DFT results

crystal  case  theory  remark  ΔH_298 with respect to the isolated reactants [kJ mol⁻¹]
an intermediate of the gas-phase protolysis Ir(acac)(cod) + HI → Ir(cod)I + Hacac  singlet, whose only reacting bonds are the old Ir-O and the new Ir-I, off the path; Hacac: acetylacetone (enol), acac: acetylacetonate, cod: 1,5-cyclooctadiene  PW6B95-D3(BJ)//ωB97X-D3(BJ)  not checked against measurements  -82.5
reaction intermediate of CoCl₂ + BH₃ → CoHCl + BH₂Cl (ligand exchange, gas phase)  quartet, with both the old and the new bonds  PBE0-D3(BJ)//ωB97X-D3(BJ)  not checked against measurements  -125.5
product complex of the gas-phase ligand exchange Pt(CH3)3Cp + AlH3 → PtH(CH3)2Cp + AlH2(CH3)  singlet state  PBE0-D3(BJ)//ωB97X-D3(BJ)  not checked against measurements  -113.1
reactant complex of the gas-phase ligand exchange Ru(Me-amd)2(CO)2 + BH3 → RuH(Me-amd)(CO)2 + BH2N(C(CH3)(NCH3))(CH3)  singlet; Me-amd: N,N'-dimethylacetamidinate  PW6B95-D3(BJ)//ωB97X-D3(BJ)  not checked against measurements  -123.2
pre-reaction complex of the gas-phase ligand exchange Rh(CH₂CHCH₂)₃ + Al(CH₃)₂Cl → Rh(CH₂CHCH₂)₂Cl + Al(CH₂CHCH₂)(CH₃)₂  singlet state  PW6B95-D3(BJ)//ωB97X-D3(BJ)  not checked against measurements  -64.9
entrance-channel complex of the protolysis NbCl₅(g) + (CH₃)₃CNH₂(g) → Nb((CH₃)₃CNH)Cl₄(g) + HCl(g)  singlet state  r²SCAN-D4//ωB97X-D3(BJ)  not checked against measurements  -109.3
product complex of the gas-phase ligand exchange Al(CH3CH(CH3)O)(CH3)2 + SiH2Cl2 → Al(CH3)2Cl + SiH2ClOCH(CH3)2  singlet state  ωB97M-V//ωB97X-D3(BJ)  not checked against measurements  -124.2
an intermediate of the gas-phase ligand exchange InCl3 + AlI3 → InCl2I + AlClI2  singlet, with both the old and the new bonds  PBE0-D3(BJ)//ωB97X-D3(BJ)  not checked against measurements  -132.2
prereaction complex for gas-phase formation of CuH(SiHCl₂)I from CuI and SiH₂Cl₂ by oxidative addition (OA)  singlet state  ωB97M-V//ωB97X-D3(BJ)  not checked against measurements  -71.8
prereaction complex for gas-phase formation of NiH(OH)Cl₂ from NiCl₂ and H₂O by oxidative addition (OA)  triplet electronic state  r²SCAN-D4//ωB97X-D3(BJ)  not checked against measurements  -78.4
complex formed between TiF₄ and SiH₃ prior to the gas-phase abstraction yielding TiF₃ and SiH₃F  spin-1/2 state  PW6B95-D3(BJ)//ωB97X-D3(BJ)  not checked against measurements  -9.6
reactant complex of the gas-phase reaction CH3CH2OH + Si(OH)3(Si(OH)3) → SiH(OH)3 + Si(OH)3(OCH2CH3)  singlet; second reactant: a molecular model of an oxygen vacancy, which is an Si-Si bond; surface modeled: silica  PW6B95-D3(BJ)//ωB97X-D3(BJ)  not checked against measurements  -43.1
reactant complex of the gas-phase reaction Hf(CH3O)3Cp + cyclo[OSiH2OSiH2OSiH2] → Hf(OSiH2OSiH2OSiH2(cyclo[CHCHCHCHCH]))(CH3O)3  singlet; second reactant: a molecular model of a siloxane ring of three Si; surface modeled: silica  PW6B95-D3(BJ)//ωB97X-D3(BJ)  not checked against measurements  -61.3
intermediate of the gas-phase ligand exchange Ni(acac)2 + BH3 → NiH(acac) + BH2OC(CH3)(CHC(CH3)(O))  triplet, with both the old and the new bonds; acac: acetylacetonate  ωB97M-V//ωB97X-D3(BJ)  not checked against measurements; a ground state's spin is unsure  -99.2
post-reaction complex of the silylation CuCl + Si₂Cl₆ → Cu(SiCl₃) + SiCl₄ in the gas phase  singlet state  PBE0-D3(BJ)//ωB97X-D3(BJ)  not checked against measurements  -91.5
the reactant complex of the gas-phase protolysis RhCl(CO)2 + (CH3)3CNH2 → Rh((CH3)3CNH)(CO)2 + HCl  singlet  PW6B95-D3(BJ)//ωB97X-D3(BJ)  not checked against measurements  -165.1
intermediate of the gas-phase reaction Hf(CH3O)(MeCp)2(CH3) + cyclo[OSiH2OSiH2] → Hf(OSiH2OSiH2OCH3)(MeCp)2(CH3)  singlet, with both the old and the new bonds; second reactant: a molecular model of a siloxane ring of two Si; surface modeled: silica  r²SCAN-D4//ωB97X-D3(BJ)  not checked against measurements  -88.6
complexed product pair [MoO(OSiH₂OSiH₂OH)F₃···HF] from the reaction of MoOF₄ with HOSiH₂OSiH₂OH in the gas phase  singlet; second reactant: a molecular model of a pair of neighbouring silanols; surface modeled: silica  PBE0-D3(BJ)//ωB97X-D3(BJ)  not checked against measurements  -82.4
the reactant complex of the gas-phase ligand exchange Si(OCH3)4 + AlH3 → SiH(OCH3)3 + AlH2(CH3O)  singlet  r²SCAN-D4//ωB97X-D3(BJ)  not checked against measurements  -97.5
product-side complex on the gas-phase abstraction pathway from MoO₂F₂ + H to MoO₂F + HF  spin-1/2 state  PW6B95-D3(BJ)//ωB97X-D3(BJ)  not checked against measurements  -62.8
product complex of the gas-phase abstraction Ru(CH2CHCHCH2)(PhEt) + OH → Ru(cyclo[C(CHCH3)CHCHCHCHCH])(CH2CHCHCH2) + H2O  doublet; PhEt: ethylbenzene  PW6B95-D3(BJ)//ωB97X-D3(BJ)  not checked against measurements  -140.4
reactant complex of the gas-phase reaction Hf(CH3O)3Cp + B(OH)(OSiH3)2 → Hf(OB(OSiH3)2)(CH3O)2Cp + CH3OH  singlet; second reactant: a molecular model of boron's hydroxyl; surface modeled: silica  PBE0-D3(BJ)//ωB97X-D3(BJ)  not checked against measurements  -74.7
pre-reaction complex of the gas-phase ligand exchange SiH₂I₂ + AlH₃ → SiH₃I + AlH₂I  singlet state  ωB97M-V//ωB97X-D3(BJ)  not checked against measurements  -33.0
reaction intermediate of Co(CH₂CHCH₂)(CO)₃ + AlH₃ → CoH(CO)₃ + AlH₂(CH₂CHCH₂) (ligand exchange, gas phase)  multiplicity 1, old and new bonds coexisting, off-pathway  ωB97M-V//ωB97X-D3(BJ) (ωB97X-V for some structures)  not checked against measurements  -56.5